{"compound": "AlGa3La2Pt4", "space_group": "P-4m2", "system": "neutral vacancy on the Pt sublattice (site 2 of 3), 30-atom cell", "method": "HISS", "density of states within about 0.4 eV of the Fermi level [states/eV per atom]": 0.491}
{"compound": "MoS8Ta2V", "space_group": "Pmm2", "method": "v2-sregTM", "density of states within about 0.4 eV of the Fermi level [states/eV per atom]": 0.403, "spin polarisation near the Fermi level [%]": -11.33, "largest spin moment on one atom [μB]": 1.174}